lanthanum–aluminum co-doped tetragonal ZrO2 (P42/nmc), on 3.12% and 3.12% of cation sites respectively, with 1.56% of O sites vacant as compensation, stress-free, one quasi-random Zr30LaAlO63 cell by r²SCAN+rVV10 -> mean Bader charge of La 2.15 e, mean Bader charge of Zr 2.69 e, mean Bader charge of Al 2.58 e, mean Bader charge of O -1.36 e
bare ruthenium(0001), reaction RuCpEt(CO)2 → Ru(C5H5)Et(CO)* + CO* (RuCpEt(CO)2 = dicarbonyl(cyclopentadienyl)(ethyl)ruthenium) at a full inhibitor layer of acetylacetone (enol) (bound by Hacac → C5H7O2* + ½ H2; 2.5 per nm²), less one molecule per cell,, 1.57 nm² cell by r²SCAN+rVV10 (remark: not checked against measurements; the top may be a constrained point on the way into the layer) -> transition-state energy (relative to the separated reactants) -0.38 eV, shift of the transition-state energy by the inhibitor (inhibited less uninhibited surface, each at its best site) 2.79 eV
a-In-Zn-O (cation ratio In:Zn = 1:5), Zn atom (neighbours O at 1.99, 2.00 and 2.04 Å; H at 1.66 Å; nearest metal Zn at 2.97 Å; 1.66 Å from the defect) at interstitial H (charge -1; as H on metal; nearest metals Zn at 1.7 Å, Zn at 1.7 Å, In at 2.7 Å, In at 3.0 Å and Zn at 3.0 Å) by r2SCAN (remark: not checked against measurements; a learned potential made the glass; usually not the lowest form at this charge; without the cell's charged background, about 0.2 eV higher per unit of positive charge; with the core hole its sign may differ) -> initial-state Zn 1s binding-energy shift (relative to its element's mean in the defect-free film) 0.53 eV, initial-state Zn 1s binding-energy shift (relative to the same atom without the defect) 0.35 eV
monoclinic (P21/c) HfO2 with Y on 6.25% of the cation sites and compensating vacancies on 1.56% of the O sites, clamped to the polar phase's (001) plane at -2% biaxial strain, in its own lowest orientation, one quasi-random Hf30Y2O63 cell by r²SCAN+rVV10 -> density 10.109 g/cm³, effective polar phonon frequency 360 cm-1
the gas-phase dissociative ionization e⁻ + BMe2 → BMe + CH3⁺ + 2 e⁻ by r²SCAN-D4//ωB97X-D3(BJ) (remark: not checked against measurements) -> thermochemical threshold energy at 0 K 13.58 eV
gas-phase ion-pair formation e⁻ + AlMe2(hfac) → AlMe2⁺ + hfac⁻ + e⁻, hfac: hexafluoroacetylacetonato by r²SCAN-D4//ωB97X-D3(BJ) (remark: not checked against measurements) -> thermochemical threshold energy at 0 K 8.13 eV
gas-phase reaction SbEt → Sb + Et by PBE0-D3(BJ) -> Sb-C distance to the leaving ligand in the reactant 2.175 Å, total Wiberg-Mayer bond order to the leaving ligand 0.97, relaxed force constant of the bond that breaks 188 N/m, Bader charge on the leaving ligand in the reactant -0.31 e, electronic dissociation energy to unrelaxed fragments 230 kJ/mol
isolated system of one neutral vanadium atom and one neutral lead atom, lowest electronic state found, positive if the Pb end is positive by scalar-relativistic r²SCAN -> dipole moment (0.3 Å apart) -2.66 D, dipole moment (0.35 Å apart) 2.10 D, dipole moment (0.4 Å apart) 2.82 D, dipole moment (0.45 Å apart) 1.81 D, dipole moment (0.5 Å apart) -2.26 D, dipole moment (0.6 Å apart) -3.71 D
hydroxylated (-111) surface of monoclinic ZrO2 with 4.5 bridging OH groups per nm², C atom (bonded to H, N and C; one of 2 alike) of intact adsorbed pyridine, coverage 0.75 per nm² by PBEsol ΔSCF on r²SCAN+rVV10 geometries (remark: not checked against measurements) -> core-level C 1s binding-energy shift (relative to C bonded to H, N and C in gaseous pyridine) -0.69 eV
acid dissociation C5H6N⁺ ⇌ C5H5N + H⁺ in water, ligand, in any protonation state: pyridine by ωB97M-V/SMD//B3LYP-D4 with no outer waters and a literature proton hydration energy (remark: this method missed its lab check; the method's mean absolute error on like measurements is 3.0 log units) -> pKa at 25 °C 3.0, standard Gibbs energy of reaction at 25 °C 17.0 kJ/mol
surface reaction SiCl3I* → SiCl3* + I* on the Si-terminated IrSi(011) surface (axes b < a < c) by r²SCAN+rVV10//rev-vdW-DF2 (remark: the same calculation in rev-vdW-DF2 missed its lab check) -> activation barrier from the adsorbed reactant 0.44 eV, energy of the transition state relative to the gas-phase reactant -0.25 eV
Ge, N_Ge–Al_Ge complex, at the measured lattice, charge 0, atom: N with 1 Al at 2.01 Å and 3 Ge at 2.11 to 2.12 Å, part of the defect by r²SCAN ΔSCF (remark: such values missed their lab check; one k-point can split like atoms by about 0.3 eV) -> initial-state part of the N 1s shift (relative to N on Ge's site at charge -1) 1.47 eV
complexation equilibrium [Co(H2O)6]²⁺ + C3H3N2⁻ ⇌ [Co(C3H4N2)(OH)(H2O)4]⁺ + H2O in water, ligand, in any protonation state: imidazole by ωB97M-V/SMD//B3LYP-D4 with no outer waters (remark: this method missed its lab check; the method's mean absolute error on like measurements is 8.1 log units) -> log10 of the binding constant at 25 °C 11.0, standard Gibbs energy of reaction at 25 °C -62.7 kJ/mol
F-43m InAs with [Ge_As] = 1.1×10²¹ cm⁻³ (6.25% of As sites), periodic array of neutral dopants, at the undoped r2SCAN+rVV10 lattice, no spin-orbit coupling by HSE06 on r²SCAN geometries (remark: this method missed its lab check) -> rise of the absorption edge 0.498 eV, optical effective mass of the holes 0.455 m_e, unscreened plasma energy 1.84 eV
Ru_6/MgO(100) (clean surface), unreacted with the surface by r²SCAN+rVV10 (remark: this method missed its lab check; the flat form isn't level) -> energy of the heaped or upright form less the flat-lying form -2.42 eV
scission of CH3C(CH2)NH2* into CH2C(CH2)NH2* and H* on the (100) face of the δ phase of Ni2Si terminated by Ni (axes b < a < c) by rev-vdW-DF2 (remark: this method missed its lab check) -> activation barrier from the adsorbed reactant 0.94 eV, energy of the transition state relative to the gas-phase reactant -0.95 eV
V_O–N complex near the a-HfO2/a-InGaZn4O7 interface, 1.0 Å into the amorphous HfO2 from interface 1 by HSE06 (remark: one site in one model; this method missed its lab check) -> isotropic N-14 hyperfine coupling of the atom with the most spin (charge state 0) 22.3 MHz
TiN (space group Fm-3m, no. 225), (210) surface, 16.1 Å slab, relaxed in the 1×1 cell, cut between atomic planes 0.95 Å apart, with Ti and N outermost on both sides, for the Ti atom 0.18 Å below the outermost atom by r2SCAN (remark: r2SCAN probably overstates the clean faces' magnetism) -> outward displacement from the bulk site -0.18 Å, lateral displacement from the bulk site 0.11 Å, Bader charge 1.74 e, shortest Ti-N distance 1.893 Å
the gas-phase ligand exchange SiH3N(CH3)2 + SiH3N(CH3)2 → SiH2(N(CH3)2)2 + SiH4 by CCSD(T)//ωB97X-D3(BJ) (remark: not checked against measurements) -> activation enthalpy at 298 K (from separated reactants, singlet path) 70.1 kJ/mol
amorphous InGaZnO4 (cooled at 270 K/ps), O atom (bonded to 1 In and 3 Zn; 3.60 Å from the defect) at interstitial H (charge -1; as H on metal; nearest metals Zn at 1.6 Å, Ga at 2.4 Å, Ga at 2.6 Å, Zn at 3.3 Å and Zn at 3.4 Å) by r2SCAN (remark: not checked against measurements; a learned potential made the glass; usually not the lowest form at this charge; includes a lasting rearrangement of the glass; without the cell's charged background, about 0.2 eV higher per unit of positive charge; with the core hole its sign may differ) -> initial-state O 1s binding-energy shift (relative to its element's mean in the defect-free film) -0.07 eV, initial-state O 1s binding-energy shift (relative to the same atom without the defect) -0.02 eV
NbF* + H* → Nb* + HF* step on the Si-terminated (10-12) facet of NbSi2 by harmonic transition-state theory on r²SCAN+rVV10//rev-vdW-DF2 (remark: the same calculation in rev-vdW-DF2 missed its lab check on barriers; the surface itself rearranges; only an estimate, as no saddle converged) -> log10 of the backward rate constant in s⁻¹ (300 °C, per site at unit coverages) 12.7
bare CoSi2(111), ending in a Si-Co-Si trilayer, C atom (in C6H18N3Si; bonded to 3 H and N; one of 6 alike) of reacted SiH(NMe2)3 (split into C6H18N3Si (on Co and Si) and H (on Co)), coverage 0.91 per nm² by r²SCAN ΔSCF on r²SCAN+rVV10 geometries (remark: not checked against measurements; other products may be lower) -> core-level C 1s binding-energy shift (relative to C bonded to 3 H and N in gaseous SiH(NMe2)3, after adding the adsorbate-free surface's work function) 0.11 eV, initial-state part of the C 1s shift (relative to C bonded to 3 H and N in gaseous SiH(NMe2)3, after adding the adsorbate-free surface's work function) 2.26 eV, final-state (screening) part of the C 1s shift (relative to C bonded to 3 H and N in gaseous SiH(NMe2)3, after adding the adsorbate-free surface's work function) -2.15 eV
AlCl3 adsorbed on θ-CuAl2(001) with Al termination by optB88-vdW//rev-vdW-DF2 (remark: the same calculation in rev-vdW-DF2 missed its lab check on binding energies) -> harmonic free energy of adsorption at 10 Pa (200 °C) -0.68 eV, harmonic free energy of adsorption at 10 Pa (300 °C) -0.44 eV, harmonic free energy of adsorption at 10 Pa (400 °C) -0.20 eV
Si, Zn_Si–Zn_Si complex, charge 0, spin 1, about D3d symmetry, nucleus: Si with 4 Si at 2.35 to 2.36 Å, 5.87 Å from the atom with the most spin, mean of 12 alike by PBEsol on HSE06 geometries (remark: the ground state is unsure; probably depends on the cell's size; the isotropic part lacks core polarization) -> isotropic ²⁹Si hyperfine coupling a -0.44 MHz, axial ²⁹Si hyperfine coupling b (A∥ = a + 2b) -0.55 MHz
clean Si(001)-2×1 terminated by a monolayer of Ge, reaction AsH3(g) → AsH2* + H* (dissociative adsorption) at the two atoms of one dimer (bare Ge and bare Ge), 2.36 nm² cell by transition-state theory on rev-vdW-DF2//r²SCAN+rVV10 (remark: r2SCAN+rVV10 missed its lab check on barriers) -> log10 of the rate of crossing the barrier in s⁻¹ (from the gas at 1 Torr, per free site, 400 °C) 1.6, log10 of the rate of crossing the barrier in s⁻¹ (from the gas at 1 Torr, per free site, 600 °C) 1.9, log10 of the rate of crossing the barrier in s⁻¹ (from the gas at 1 Torr, per free site, 800 °C) 2.1, log10 of the rate of crossing the barrier in s⁻¹ (from the gas at 1 Torr, per free site, 1000 °C) 2.2, log10 of the rate constant of crossing the barrier in s⁻¹ (from the adsorbed state, 400 °C) 7.4, log10 of the rate constant of crossing the barrier in s⁻¹ (from the adsorbed state, 600 °C) 8.6
sinoite (Si2N2O), H_i–V_O complex, charge -2, spin 1/2, about C1 symmetry, nucleus: N with 3 Si at 1.70 to 1.83 Å, 3.46 Å from the atom with the most spin by DD-PBE0 on HSE06 geometries -> isotropic ¹⁴N hyperfine coupling a 41.1 MHz, axial ¹⁴N hyperfine coupling b (A∥ = a + 2b) 1.82 MHz, quadrupole coupling eQVzz/h of ¹⁴N -2.15 MHz, net spin on the atom (in its Voronoi cell) 0.055 electrons
clean (111) surface of copper, Ti atom (in C6H18N3Ti; bonded to 3 N, and to 3 Cu of the surface) of the adsorbed product of the step Ti(NMe2)4 → Ti(NMe2)3* + NMe2*, coverage 1.14 per nm² by PBEsol ΔSCF on r²SCAN+rVV10 geometries (remark: its lab check passed, but had no case like this; its calibration, in a metal, may not carry over; the product may have lower forms; less sure for a transition metal in a compound) -> core-level Ti 2p3/2 binding energy (from the Fermi level, calibrated to one measured line) 455.11 eV
Co(acac)2 adsorbed on Co/Si-terminated CoSi(100), acac: acetylacetonate by r²SCAN+rVV10//rev-vdW-DF2 (remark: the same calculation in rev-vdW-DF2 missed its lab check; may be bound too weakly, as this method favours another spin; the slab's lower magnetic state isn't used) -> adsorption energy (negative if bound) -2.81 eV, formation energy (against Co(s), CH4(g), H2O(g) and H2(g)) 9.56 eV
non-crystalline Ga2O3, Ga atom (with a share of the trapped electrons; neighbours O at 1.86, 1.94, 1.94 and 2.12 Å; nearest metal Ga at 2.54 Å; 1.7 Å from the defect) at an O vacancy (charge 0; the missing O was bonded to 3 Ga; nearest metals Ga at 1.5 Å, Ga at 1.7 Å, Ga at 2.0 Å, Ga at 2.8 Å and Ga at 3.1 Å) by r2SCAN (remark: not checked against measurements; a learned potential made the glass; with the core hole its sign may differ) -> initial-state Ga 1s binding-energy shift (relative to its element's mean in the defect-free film) 0.37 eV, initial-state Ga 1s binding-energy shift (relative to the same atom without the defect) 0.28 eV
fcc Al(111)/N-terminated NaCl-type TaN(111) (7 atomic layers)/fcc Al(111) stack, listed from the bottom up, matched at 16:13:16 surface cells, strained by up to 0.5%, each crystal's close-packed rows turned from the last one's by 14° then 14°, the two leads aligned by PBEsol (remark: the same calculation in r2SCAN missed its lab check; an idealized interface) -> work of adhesion (between the TaN and the upper Al) 1.69 J/m²
a-In-Zn-O (cation ratio In:Zn = 1:3), O atom (bonded to 2 In and 2 Zn at 1.95 to 2.24 Å), defect-free, quenched sample 4 by HSE06 on r²SCAN geometries (remark: such values missed their lab check; a learned potential made the glass) -> quadrupole coupling C_Q of ¹⁷O -1.65 MHz
CH3 on clean Rh(111), coverage 1.01 per nm², intact by rev-vdW-DF2 (remark: the same calculation in r2SCAN+rVV10 missed its lab check) -> adsorption energy (negative if bound) -2.14 eV